DFT results

Q: What does HSE give for PtSiS (Pca21)?
A: The net magnetization is 0.00 μ_B/atom.

Q: What does r2SCAN+rVV10 give for LiAgAl2Te4 (I-4)?
A: The net magnetization is 0.00 μ_B/atom.

Q: What does r²SCAN give for Ta₄C₃SCl (P3m1, No. 156) (remark: the magnetic order is undecided)?
A: The net magnetization is 0.02 μ_B/atom.

Task: estimate the r2SCAN+rVV10 result for (OF2)(SF6) (P21).
Answer: net magnetization 0.00 μ_B/atom

Q: What does r2SCAN+rVV10 give for CsErO₂ (Pbca, No. 61) (remark: 4f moments left out)?
A: The net magnetization is 0.00 μ_B/atom.

Q: What does r2SCAN+rVV10 give for Cs₄TlInSb₄ (Pnma, No. 62)?
A: The net magnetization is 0.00 μ_B/atom.

Q: What does r²SCAN give for Ca₄YO₅ (I4/m, No. 87)?
A: The net magnetization is 0.00 μ_B/atom.

Task: estimate the r2SCAN+U+rVV10 result for V₂OF₉ (Cm, No. 8).
Answer: net magnetization 0.00 μ_B/atom

Q: What does r2SCAN+rVV10 give for Li2BaS2 (I4/mmm)?
A: The net magnetization is 0.00 μ_B/atom.

Task: estimate the r²SCAN result for scandium oxide fluoride (Pmn2₁, No. 31).
Answer: net magnetization 0.00 μ_B/atom

Task: estimate the r²SCAN result for ordered ScIn₁.₅Al₁.₅S₆ (P312, No. 149).
Answer: net magnetization 0.00 μ_B/atom

Task: estimate the r²SCAN result for LiSrO (P4/nmm, No. 129).
Answer: net magnetization 0.00 μ_B/atom